formula	space group	functional	result	expt.
Ca2Mn(AsO4)2·2H2O	P21/c	r2SCAN+U shifted to the HSE06 gap	refractive index at 589 nm (at 3° from c) 1.73; refractive index at 589 nm (along b) 1.73; refractive index at 589 nm (nearly perpendicular to the bc plane) 1.75	refractive index = 1.711 (brandtite, at 589 nm, single value)
LiPrHf2N4	Cmcm	r2SCAN shifted to the HSE06 gap	refractive index at 589 nm (along a) 3.60; refractive index at 589 nm (along b) 3.04; refractive index at 589 nm (along c) 2.85	-
Rb<sub>2</sub>LiNbS<sub>4</sub>	Fddd	r2SCAN+rVV10 shifted to the HSE06 gap	refractive index at 589 nm (along a) 2.26; refractive index at 589 nm (along b) 2.20; refractive index at 589 nm (along c) 2.15	-
Rb<sub>2</sub>Gd<sub>2</sub>TeS<sub>3</sub>	P3m1	r2SCAN+rVV10 shifted to the HSE06 gap	refractive index at 589 nm (across c) 2.64; refractive index at 589 nm (along c) 2.37	-